{"compound": "Ni₁₆Ti₇MoO₃₂", "space_group": "P4̄3m", "method": "DFT-HSE06", "V/N [Å^3/atom]": 10.4}
{"compound": "Zr5As2Te4", "space_group": "C2/m", "method": "r2SCAN+rVV10", "net magnetic moment μ [μB per atom]": 0.00}
{"compound": "Ni2TiO4", "space_group": "Fd-3m", "system": "(100) surface", "method": "r2SCAN+U", "γ_surf [J/m²]": 1.55}
{"compound": "Sc3SbS", "space_group": "C2/c", "method": "DFT-r2SCAN", "net magnetic moment μ [μB per atom]": 0.00}